Relaxed structures from a DFT study of C2 adsorbed on Al/Cu-terminated η2-CuAl(001) (axes b < c < a)

They can include metastable forms and reference structures, such as a clean host or a free molecule. Learned potentials proposed many of the starting structures, and made any amorphous part.

A slab (Al60C2Cu55), relaxed in rev-vdW-DF2 with the first 80 atoms held:
117
Lattice="11.861 0 0 -5.7262 10.3872 0 0 0 25" pbc="T T F"
Al 3.222 1.439 6
Cu 5.719 1.651 6.026
Al -0.295 3.516 6
Cu 2.202 3.728 6.026
Al 8.048 5.594 6
Cu -1.315 5.806 6.026
Al 4.531 7.671 6
Cu 7.028 7.883 6.026
Al 1.013 9.749 6
Cu 3.511 9.961 6.026
Al 8.217 1.863 6.053
Al 4.699 3.94 6.053
Al 1.182 6.018 6.053
Al -2.335 8.095 6.053
Al 6.008 10.173 6.053
Cu 1.074 1.818 7.314
Cu 9.417 3.895 7.314
Cu 5.9 5.973 7.314
Cu 2.382 8.05 7.314
Cu -1.135 10.128 7.314
Cu 10.333 1.429 7.399
Cu 6.815 3.507 7.399
Cu 3.298 5.584 7.399
Cu -0.219 7.662 7.399
Cu -3.737 9.739 7.399
Al 5.745 1.694 8.638
Al 2.228 3.772 8.638
Al -1.29 5.849 8.638
Al 7.054 7.926 8.638
Al 3.536 10.004 8.638
Al 2.954 0.985 8.86
Al -0.563 3.063 8.86
Al 7.78 5.14 8.86
Al 4.263 7.217 8.86
Al 0.745 9.295 8.86
Al 0.163 0.276 9.083
Al 8.507 2.353 9.083
Al 4.989 4.431 9.083
Al 1.472 6.508 9.083
Al -2.046 8.586 9.083
Cu 7.436 0.541 10.321
Cu 3.919 2.618 10.321
Cu 0.401 4.696 10.321
Cu -3.116 6.773 10.321
Cu 5.227 8.851 10.321
Cu 4.834 0.152 10.406
Cu 1.317 2.229 10.406
Cu -2.201 4.307 10.406
Cu 6.143 6.384 10.406
Cu 2.625 8.462 10.406
Al 9.552 0.107 11.668
Cu 0.189 0.319 11.694
Al 2.686 0.531 11.72
Al 6.035 2.185 11.668
Cu 8.532 2.397 11.694
Al -0.832 2.608 11.72
Al 2.517 4.262 11.668
Cu 5.015 4.474 11.694
Al 7.512 4.686 11.72
Al -1 6.34 11.668
Cu 1.497 6.551 11.694
Al 3.995 6.763 11.72
Al -4.518 8.417 11.668
Cu -2.02 8.629 11.694
Al 0.477 8.841 11.72
Cu 7.404 0.486 12.982
Cu 3.886 2.564 12.982
Cu 0.369 4.641 12.982
Cu -3.148 6.718 12.982
Cu 5.195 8.796 12.982
Cu 4.802 0.097 13.067
Cu 1.284 2.175 13.067
Cu -2.233 4.252 13.067
Cu 6.111 6.33 13.067
Cu 2.593 8.407 13.067
Al 0.214 0.362 14.305
Al 8.557 2.44 14.305
Al 5.04 4.517 14.305
Al 1.523 6.595 14.305
Al -1.995 8.672 14.305
Al 5.784 1.76 14.548
Al 2.275 3.846 14.517
Al 3.578 10.081 14.516
Al -1.278 5.876 14.589
Al 7.072 7.949 14.589
Al -0.5 3.084 14.744
Al 4.251 7.283 14.744
Al 2.98 1.041 14.753
Al 7.808 5.186 14.775
Al 0.782 9.345 14.753
Cu -0.301 7.523 16.049
Cu -3.819 9.601 16.049
Cu 10.258 1.289 16.057
Cu 6.738 3.375 16.105
Cu 3.211 5.45 16.057
Cu -2.876 7.18 16.087
Cu 7.699 0.987 16.186
Cu 4.182 3.064 16.186
Cu 0.678 5.126 16.175
Cu 5.471 9.301 16.175
Al 0.59 0.969 17.136
Al 8.977 3.085 17.114
Al 5.402 5.196 17.114
Al 1.872 7.217 17.136
Al -1.617 9.311 17.111
Cu 3.052 1.137 17.263
Al 5.526 1.322 17.324
Cu -0.443 3.185 17.264
Al 2.006 3.38 17.302
Cu 7.86 5.276 17.312
Cu 4.311 7.382 17.264
Cu 0.832 9.454 17.263
Al 3.3 9.62 17.302
Al -1.337 5.423 17.496
Al 6.703 7.679 17.496
C -2.609 6.382 18.611
C -3.704 7.028 18.611

A slab (Al60C2Cu55), relaxed in rev-vdW-DF2 with the first 80 atoms held:
117
Lattice="11.861 0 0 -5.7262 10.3872 0 0 0 25" pbc="T T F"
Al 3.222 1.439 6
Cu 5.719 1.651 6.026
Al -0.295 3.516 6
Cu 2.202 3.728 6.026
Al 8.048 5.594 6
Cu -1.315 5.806 6.026
Al 4.531 7.671 6
Cu 7.028 7.883 6.026
Al 1.013 9.749 6
Cu 3.511 9.961 6.026
Al 8.217 1.863 6.053
Al 4.699 3.94 6.053
Al 1.182 6.018 6.053
Al -2.335 8.095 6.053
Al 6.008 10.173 6.053
Cu 1.074 1.818 7.314
Cu 9.417 3.895 7.314
Cu 5.9 5.973 7.314
Cu 2.382 8.05 7.314
Cu -1.135 10.128 7.314
Cu 10.333 1.429 7.399
Cu 6.815 3.507 7.399
Cu 3.298 5.584 7.399
Cu -0.219 7.662 7.399
Cu -3.737 9.739 7.399
Al 5.745 1.694 8.638
Al 2.228 3.772 8.638
Al -1.29 5.849 8.638
Al 7.054 7.926 8.638
Al 3.536 10.004 8.638
Al 2.954 0.985 8.86
Al -0.563 3.063 8.86
Al 7.78 5.14 8.86
Al 4.263 7.217 8.86
Al 0.745 9.295 8.86
Al 0.163 0.276 9.083
Al 8.507 2.353 9.083
Al 4.989 4.431 9.083
Al 1.472 6.508 9.083
Al -2.046 8.586 9.083
Cu 7.436 0.541 10.321
Cu 3.919 2.618 10.321
Cu 0.401 4.696 10.321
Cu -3.116 6.773 10.321
Cu 5.227 8.851 10.321
Cu 4.834 0.152 10.406
Cu 1.317 2.229 10.406
Cu -2.201 4.307 10.406
Cu 6.143 6.384 10.406
Cu 2.625 8.462 10.406
Al 9.552 0.107 11.668
Cu 0.189 0.319 11.694
Al 2.686 0.531 11.72
Al 6.035 2.185 11.668
Cu 8.532 2.397 11.694
Al -0.832 2.608 11.72
Al 2.517 4.262 11.668
Cu 5.015 4.474 11.694
Al 7.512 4.686 11.72
Al -1 6.34 11.668
Cu 1.497 6.551 11.694
Al 3.995 6.763 11.72
Al -4.518 8.417 11.668
Cu -2.02 8.629 11.694
Al 0.477 8.841 11.72
Cu 7.404 0.486 12.982
Cu 3.886 2.564 12.982
Cu 0.369 4.641 12.982
Cu -3.148 6.718 12.982
Cu 5.195 8.796 12.982
Cu 4.802 0.097 13.067
Cu 1.284 2.175 13.067
Cu -2.233 4.252 13.067
Cu 6.111 6.33 13.067
Cu 2.593 8.407 13.067
Al 0.214 0.362 14.305
Al 8.557 2.44 14.305
Al 5.04 4.517 14.305
Al 1.523 6.595 14.305
Al -1.995 8.672 14.305
Al 5.78 1.766 14.516
Al 2.273 3.827 14.521
Al 7.073 8.015 14.498
Al 3.58 10.073 14.525
Al -1.279 5.824 14.607
Al -0.506 3.068 14.743
Al 7.755 5.165 14.71
Al 4.289 7.265 14.748
Al 2.988 1.019 14.754
Al 0.78 9.372 14.767
Cu -2.933 7.136 15.965
Cu -0.303 7.533 15.976
Cu 10.241 1.304 16.084
Cu 6.724 3.35 16.07
Cu 0.644 5.101 16.097
Cu 3.218 5.431 16.061
Cu -3.808 9.575 16.081
Cu 7.691 0.971 16.171
Cu 4.164 3.024 16.184
Cu 5.497 9.289 16.157
Al 0.569 0.999 17.115
Al 8.922 3.093 17.14
Al 5.403 5.132 17.118
Cu 7.851 5.291 17.214
Cu 3.025 1.094 17.28
Al 5.464 1.215 17.263
Cu -0.493 3.281 17.265
Al 1.982 3.387 17.304
Cu 4.378 7.372 17.253
Al 6.856 7.54 17.296
Cu 0.865 9.47 17.288
Al 3.326 9.586 17.28
Al 1.983 7.064 17.41
Al -1.798 9.141 17.489
Al -1.562 5.574 17.577
C 0.285 7.733 18.104
C -1.021 7.417 18.233

A slab (Al60C2Cu55), relaxed in rev-vdW-DF2 with the first 80 atoms held:
117
Lattice="11.861 0 0 -5.7262 10.3872 0 0 0 25" pbc="T T F"
Al 3.222 1.439 6
Cu 5.719 1.651 6.026
Al -0.295 3.516 6
Cu 2.202 3.728 6.026
Al 8.048 5.594 6
Cu -1.315 5.806 6.026
Al 4.531 7.671 6
Cu 7.028 7.883 6.026
Al 1.013 9.749 6
Cu 3.511 9.961 6.026
Al 8.217 1.863 6.053
Al 4.699 3.94 6.053
Al 1.182 6.018 6.053
Al -2.335 8.095 6.053
Al 6.008 10.173 6.053
Cu 1.074 1.818 7.314
Cu 9.417 3.895 7.314
Cu 5.9 5.973 7.314
Cu 2.382 8.05 7.314
Cu -1.135 10.128 7.314
Cu 10.333 1.429 7.399
Cu 6.815 3.507 7.399
Cu 3.298 5.584 7.399
Cu -0.219 7.662 7.399
Cu -3.737 9.739 7.399
Al 5.745 1.694 8.638
Al 2.228 3.772 8.638
Al -1.29 5.849 8.638
Al 7.054 7.926 8.638
Al 3.536 10.004 8.638
Al 2.954 0.985 8.86
Al -0.563 3.063 8.86
Al 7.78 5.14 8.86
Al 4.263 7.217 8.86
Al 0.745 9.295 8.86
Al 0.163 0.276 9.083
Al 8.507 2.353 9.083
Al 4.989 4.431 9.083
Al 1.472 6.508 9.083
Al -2.046 8.586 9.083
Cu 7.436 0.541 10.321
Cu 3.919 2.618 10.321
Cu 0.401 4.696 10.321
Cu -3.116 6.773 10.321
Cu 5.227 8.851 10.321
Cu 4.834 0.152 10.406
Cu 1.317 2.229 10.406
Cu -2.201 4.307 10.406
Cu 6.143 6.384 10.406
Cu 2.625 8.462 10.406
Al 9.552 0.107 11.668
Cu 0.189 0.319 11.694
Al 2.686 0.531 11.72
Al 6.035 2.185 11.668
Cu 8.532 2.397 11.694
Al -0.832 2.608 11.72
Al 2.517 4.262 11.668
Cu 5.015 4.474 11.694
Al 7.512 4.686 11.72
Al -1 6.34 11.668
Cu 1.497 6.551 11.694
Al 3.995 6.763 11.72
Al -4.518 8.417 11.668
Cu -2.02 8.629 11.694
Al 0.477 8.841 11.72
Cu 7.404 0.486 12.982
Cu 3.886 2.564 12.982
Cu 0.369 4.641 12.982
Cu -3.148 6.718 12.982
Cu 5.195 8.796 12.982
Cu 4.802 0.097 13.067
Cu 1.284 2.175 13.067
Cu -2.233 4.252 13.067
Cu 6.111 6.33 13.067
Cu 2.593 8.407 13.067
Al 0.214 0.362 14.305
Al 8.557 2.44 14.305
Al 5.04 4.517 14.305
Al 1.523 6.595 14.305
Al -1.995 8.672 14.305
Al 5.791 1.764 14.509
Al 2.266 3.845 14.509
Al -1.249 5.906 14.513
Al 7.077 7.966 14.537
Al 3.567 10.067 14.512
Al -0.529 3.106 14.744
Al 7.812 5.164 14.747
Al 4.269 7.256 14.747
Al 0.767 9.345 14.744
Al 2.989 1.044 14.779
Cu -3.82 9.598 16.033
Cu 7.688 0.962 16.148
Cu 10.226 1.287 16.058
Cu 6.717 3.354 16.073
Cu 0.648 5.12 16.149
Cu 3.212 5.424 16.073
Cu -2.88 7.171 16.087
Cu -0.292 7.499 16.059
Cu 5.461 9.25 16.088
Cu 4.156 3.021 16.21
Al 8.908 3.065 17.126
Al 5.39 5.11 17.148
Al 1.901 7.204 17.126
Cu 3.038 1.127 17.332
Al 5.508 1.225 17.262
Cu -0.515 3.244 17.26
Al 1.931 3.337 17.261
Cu 7.859 5.294 17.264
Al -1.532 5.484 17.293
Cu 4.359 7.361 17.264
Al 6.811 7.515 17.305
Cu 0.881 9.425 17.26
Al 3.333 9.616 17.293
Al 0.357 0.989 17.372
Al -1.514 9.1 17.373
C -3.053 9.638 18.421
C -4.155 10.29 18.421

A slab (Al60C2Cu55), relaxed in rev-vdW-DF2 with the first 80 atoms held:
117
Lattice="11.861 0 0 -5.7262 10.3872 0 0 0 25" pbc="T T F"
Al 3.222 1.439 6
Cu 5.719 1.651 6.026
Al -0.295 3.516 6
Cu 2.202 3.728 6.026
Al 8.048 5.594 6
Cu -1.315 5.806 6.026
Al 4.531 7.671 6
Cu 7.028 7.883 6.026
Al 1.013 9.749 6
Cu 3.511 9.961 6.026
Al 8.217 1.863 6.053
Al 4.699 3.94 6.053
Al 1.182 6.018 6.053
Al -2.335 8.095 6.053
Al 6.008 10.173 6.053
Cu 1.074 1.818 7.314
Cu 9.417 3.895 7.314
Cu 5.9 5.973 7.314
Cu 2.382 8.05 7.314
Cu -1.135 10.128 7.314
Cu 10.333 1.429 7.399
Cu 6.815 3.507 7.399
Cu 3.298 5.584 7.399
Cu -0.219 7.662 7.399
Cu -3.737 9.739 7.399
Al 5.745 1.694 8.638
Al 2.228 3.772 8.638
Al -1.29 5.849 8.638
Al 7.054 7.926 8.638
Al 3.536 10.004 8.638
Al 2.954 0.985 8.86
Al -0.563 3.063 8.86
Al 7.78 5.14 8.86
Al 4.263 7.217 8.86
Al 0.745 9.295 8.86
Al 0.163 0.276 9.083
Al 8.507 2.353 9.083
Al 4.989 4.431 9.083
Al 1.472 6.508 9.083
Al -2.046 8.586 9.083
Cu 7.436 0.541 10.321
Cu 3.919 2.618 10.321
Cu 0.401 4.696 10.321
Cu -3.116 6.773 10.321
Cu 5.227 8.851 10.321
Cu 4.834 0.152 10.406
Cu 1.317 2.229 10.406
Cu -2.201 4.307 10.406
Cu 6.143 6.384 10.406
Cu 2.625 8.462 10.406
Al 9.552 0.107 11.668
Cu 0.189 0.319 11.694
Al 2.686 0.531 11.72
Al 6.035 2.185 11.668
Cu 8.532 2.397 11.694
Al -0.832 2.608 11.72
Al 2.517 4.262 11.668
Cu 5.015 4.474 11.694
Al 7.512 4.686 11.72
Al -1 6.34 11.668
Cu 1.497 6.551 11.694
Al 3.995 6.763 11.72
Al -4.518 8.417 11.668
Cu -2.02 8.629 11.694
Al 0.477 8.841 11.72
Cu 7.404 0.486 12.982
Cu 3.886 2.564 12.982
Cu 0.369 4.641 12.982
Cu -3.148 6.718 12.982
Cu 5.195 8.796 12.982
Cu 4.802 0.097 13.067
Cu 1.284 2.175 13.067
Cu -2.233 4.252 13.067
Cu 6.111 6.33 13.067
Cu 2.593 8.407 13.067
Al 0.214 0.362 14.305
Al 8.557 2.44 14.305
Al 5.04 4.517 14.305
Al 1.523 6.595 14.305
Al -1.995 8.672 14.305
Al 2.262 3.849 14.522
Al -1.231 5.915 14.523
Al 7.083 8.01 14.524
Al 3.587 10.071 14.522
Al 5.732 1.673 14.588
Al 2.929 1.035 14.728
Al 0.801 9.297 14.728
Al -0.538 3.11 14.759
Al 7.84 5.24 14.807
Al 4.292 7.262 14.76
Cu 6.74 3.38 15.899
Cu 7.67 0.934 16.079
Cu 10.222 1.296 16.112
Cu 4.149 3.014 16.08
Cu 3.232 5.425 16.111
Cu -0.297 7.526 16.068
Cu -3.819 9.606 16.069
Cu 0.677 5.123 16.175
Cu -2.851 7.223 16.209
Cu 5.466 9.299 16.175
Al 0.578 0.999 17.126
Al 1.902 7.222 17.126
Cu 3.045 1.138 17.243
Al 8.912 3.095 17.18
Al 5.443 5.149 17.172
Al -1.624 9.301 17.17
Cu 0.833 9.449 17.242
Cu -0.484 3.226 17.277
Al 2.017 3.373 17.314
Al -1.456 5.493 17.328
Cu 4.365 7.368 17.277
Al 6.821 7.612 17.33
Al 3.286 9.629 17.314
Cu 7.934 5.406 17.396
Al 5.506 1.29 17.476
C 6.417 2.829 18.305
C 7.065 3.932 18.268

A slab (Al60C2Cu55), relaxed in rev-vdW-DF2 with the first 80 atoms held:
117
Lattice="11.861 0 0 -5.7262 10.3872 0 0 0 25" pbc="T T F"
Al 3.222 1.439 6
Cu 5.719 1.651 6.026
Al -0.295 3.516 6
Cu 2.202 3.728 6.026
Al 8.048 5.594 6
Cu -1.315 5.806 6.026
Al 4.531 7.671 6
Cu 7.028 7.883 6.026
Al 1.013 9.749 6
Cu 3.511 9.961 6.026
Al 8.217 1.863 6.053
Al 4.699 3.94 6.053
Al 1.182 6.018 6.053
Al -2.335 8.095 6.053
Al 6.008 10.173 6.053
Cu 1.074 1.818 7.314
Cu 9.417 3.895 7.314
Cu 5.9 5.973 7.314
Cu 2.382 8.05 7.314
Cu -1.135 10.128 7.314
Cu 10.333 1.429 7.399
Cu 6.815 3.507 7.399
Cu 3.298 5.584 7.399
Cu -0.219 7.662 7.399
Cu -3.737 9.739 7.399
Al 5.745 1.694 8.638
Al 2.228 3.772 8.638
Al -1.29 5.849 8.638
Al 7.054 7.926 8.638
Al 3.536 10.004 8.638
Al 2.954 0.985 8.86
Al -0.563 3.063 8.86
Al 7.78 5.14 8.86
Al 4.263 7.217 8.86
Al 0.745 9.295 8.86
Al 0.163 0.276 9.083
Al 8.507 2.353 9.083
Al 4.989 4.431 9.083
Al 1.472 6.508 9.083
Al -2.046 8.586 9.083
Cu 7.436 0.541 10.321
Cu 3.919 2.618 10.321
Cu 0.401 4.696 10.321
Cu -3.116 6.773 10.321
Cu 5.227 8.851 10.321
Cu 4.834 0.152 10.406
Cu 1.317 2.229 10.406
Cu -2.201 4.307 10.406
Cu 6.143 6.384 10.406
Cu 2.625 8.462 10.406
Al 9.552 0.107 11.668
Cu 0.189 0.319 11.694
Al 2.686 0.531 11.72
Al 6.035 2.185 11.668
Cu 8.532 2.397 11.694
Al -0.832 2.608 11.72
Al 2.517 4.262 11.668
Cu 5.015 4.474 11.694
Al 7.512 4.686 11.72
Al -1 6.34 11.668
Cu 1.497 6.551 11.694
Al 3.995 6.763 11.72
Al -4.518 8.417 11.668
Cu -2.02 8.629 11.694
Al 0.477 8.841 11.72
Cu 7.404 0.486 12.982
Cu 3.886 2.564 12.982
Cu 0.369 4.641 12.982
Cu -3.148 6.718 12.982
Cu 5.195 8.796 12.982
Cu 4.802 0.097 13.067
Cu 1.284 2.175 13.067
Cu -2.233 4.252 13.067
Cu 6.111 6.33 13.067
Cu 2.593 8.407 13.067
Al 0.214 0.362 14.305
Al 8.557 2.44 14.305
Al 5.04 4.517 14.305
Al 1.523 6.595 14.305
Al -1.995 8.672 14.305
Al 5.749 1.764 14.535
Al 2.277 3.848 14.511
Al -1.26 5.9 14.546
Al 7.096 8.007 14.511
Al 3.596 10.04 14.536
Al -0.524 3.104 14.738
Al 7.798 5.194 14.738
Al 2.963 1.053 14.771
Al 4.318 7.258 14.771
Al 0.759 9.319 14.769
Cu 7.645 0.895 15.93
Cu 10.234 1.307 16.025
Cu 6.755 3.361 16.025
Cu 3.222 5.433 16.069
Cu -0.313 7.504 16.102
Cu -3.833 9.6 16.069
Cu 4.191 3.052 16.234
Cu 0.643 5.108 16.171
Cu -2.873 7.184 16.171
Cu 5.475 9.3 16.235
Al 0.56 0.981 17.14
Al 5.415 5.119 17.139
Cu -0.509 3.188 17.248
Cu 7.862 5.248 17.249
Al 1.889 7.16 17.155
Al -1.678 9.265 17.155
Cu 3.054 1.125 17.292
Al 5.531 1.286 17.345
Al 1.98 3.361 17.291
Al -1.559 5.394 17.298
Cu 4.336 7.373 17.292
Al 6.813 7.511 17.291
Cu 0.78 9.356 17.341
Al 3.282 9.62 17.348
Al 8.854 2.941 17.434
C 7.333 0.366 18.404
C 7.985 1.467 18.473
